First-principles data

formula, symmetry, functional, remark, formation energy [eV per atom]
Ca2Ni3Sn, R-3m, HSE06, doubtful: it includes the strain energy of another functional's geometry, -0.26
KBa2BiO5, Immm, LDA, -, -2.16
Zr2PdAu, Fm-3m, HSE06, -, -0.54
Mg2NbCu3, P4/mmm, AM05, -, 0.02
ordered Ga0.75Al0.25As0.5Sb0.5, Pmm2, PBEsol, -, -0.20
AgNiP, F-43m, LAK, -, 0.17
Nb4S7Se, Cm, rev-vdW-DF2, doubtful: it includes the strain energy of another functional's geometry, -1.17
Cu3AuN, Pm-3m, PET-OMAD-S (machine-learned potential), -, 0.13
Sc3Cu2Zn3, P-62m, PBEsol, -, -0.28
Ba4AsSe2I, P2/m, WC, doubtful: it includes the strain energy of another functional's geometry, -1.75
Fe6BSiGe, P-6, LDA, doubtful: it includes the strain energy of another functional's geometry, -0.30
Sr4As2N, I4/mmm, PBEsol, -, -0.94